DFT results

[r²SCAN+rVV10] Sn5CdTe6 [R3m, rhombohedral]: volume = 33 Å^3/atom
[r²SCAN] SrBrO4Cl [Cm, monoclinic]: volume = 17 Å^3/atom
[Boltzmann equation in PET-OMat (on a structure that the potential relaxed and DFT didn't)] VCu2LiS4 [I-4, tetragonal], temperature: 300: average κ_L at 300 K (MLIP, BTE) = 3.80 W/mK, κ_ph at 300 K along the most thermally conductive direction, from the BTE using a machine learning potential (MLP) = 5.20 W/mK, phonon thermal conductivity κ_ph in the direction where it is lowest, from the Boltzmann equation with an ML potential at 300 K = 1.00 W/mK, lattice thermal conductivity anisotropy ratio κ_max/κ_min at 300 K (BTE, machine-learned potential) = 5.36, orientation-averaged phonon thermal conductivity at 300 K excluding phonon-isotope scattering (BTE with MLIP force constants) = 3.80 W/mK, MLIP-BTE average phonon linewidth normalized by frequency at 300 K = 3.5 %
[r²SCAN, of the electrons alone, at long wavelengths] NaLiZnCl4 [Pna21]: Δn = 0.016, RI = 1.577
[GGA-PBEsol] Ta7Ga [Im-3m]: ω_log = 11.7 meV, intrinsic London penetration depth = 49 nm, ξ_0 (clean limit) = 62 nm, relative spread of the superconducting gap Δ_k across the Fermi surface = 23 %, product λ⟨ω²⟩ of EPC constant and mean square phonon frequency = 153 meV²
[r²SCAN] Rh6USi4 [P-6m2, hexagonal]: maximum magnetic moment on an individual atom = 2.03 μ_B, saturation magnetization = 0.16 T, abs(P(E_F)) = 8 %, energy change from FM to the most stable non-FM ordering = 6 meV per magnetic atom
[r²SCAN, from the Fermi surface] Y3Ir2 [R-3]: ⟨ω_p⟩ = 2.06 eV
[r²SCAN] Th12Y3P16 [Im-3m, cubic]: smallest eigenvalue of the plasma frequency tensor = 3.73 eV, solar-weighted absorptance of a planar surface = 60 %, −ε_1/ε_2 at 633 nm = 0.00, reflectivity R(λ = 633 nm) = 28 %, light transmittance τ_v of a layer of thickness 10 nm under daylight illumination = 51 %, polarization contrast in reflectance at 633 nm = 0 points